Q: What does TASK on r²SCAN geometries give for 4H-SiC (P63mc) with Sn on 1.56% of the C sites (7.6×10²⁰ cm⁻³) (periodic array of neutral dopants, site beside 4 Si (hexagonal), at the undoped r2SCAN lattice, site symmetry 3m, no spin-orbit coupling) (remark: not checked against measurements; another form is close in energy, and other methods may prefer it)?
A: The theoretical mean energy of the Sn p level in the gap (above the valence band edge) is 0.87 eV, the theoretical bottom of the Sn p level in the gap (above the valence band edge) is 0.64 eV, the theoretical top of the Sn p level in the gap (above the valence band edge) is 1.19 eV, the occupation of the in-gap Sn p state is 100 % and the share on Sn of the Sn p level in the gap is 33 %.

Task: estimate the HSE06 on r²SCAN geometries result for 3C-SiC (F-43m) containing 3.0×10²¹ cm⁻³ of substitutional Sn_C (6.25% of the C sublattice) (neutral dopants in a periodic supercell, undoped r2SCAN lattice parameters, without SOC) (remark: not checked against measurements; the valence band edge is ill-defined).
Answer: theoretical mean energy of the Sn p level in the gap (above the valence band edge) 0.71 eV, theoretical bottom of the Sn p level in the gap (above the valence band edge) 0.66 eV, theoretical top of the Sn p level in the gap (above the valence band edge) 0.76 eV, occupation of the in-gap Sn p state 100 % and share on Sn of the Sn p level in the gap 35 %